[r²SCAN molecular dynamics] clean W(100) surface, one impact of a neutral 15 eV He atom, impacting along the normal, in-plane distances 1.18 Å from the uppermost W and 1.37 Å from an W 1.5 Å below the top, at 0 K (remark: not checked against measurements; a longer run might end differently; one trajectory, not a mean): relaxed depth of the retained He under the host's uppermost atom, negative when above = -4.6 Å, distance from the He that stays to the nearest W atom (after relaxing) = 4.86 Å, count of broken slab bonds among the remaining atoms after relaxation = 14, number of bonds newly made in the slab between the atoms left, after relaxation = 10